Calculated properties

## Y$_{3}$AgO [P4/mbm]
PET-OMat-S (machine-learned potential) results
Hill-averaged shear modulus G$_{H}$: 33.65 GPa
isotropic Young's modulus in the Voigt–Reuss–Hill (VRH) scheme: 88.04 GPa
elastic stiffness constant C$_{11}$: 133.1 GPa
elastic stiffness constant C$_{12}$: 44.89 GPa
elastic stiffness constant C$_{13}$: 55.63 GPa
elastic stiffness constant C$_{33}$: 110.9 GPa

## Y$_{2}$MnCuSi$_{4}$ [Amm2], in the unit cell of La$_{2}$MnCuSi$_{4}$
DFT-PBEsol results
magnetization M: 0.2 μ_B/atom

## TaMn$_{4}$Au [F-43m]
DFT-r2SCAN results
remark: doubtful
minimum optical phonon frequency ω$_{min}$ at the Γ point (imaginary modes negative): -69.73 cm-1

## δ-vanadyl phosphate, +2% uniaxial deformation along [001]
DFT-PBEsol results
calculated bandgap energy: 1.8 eV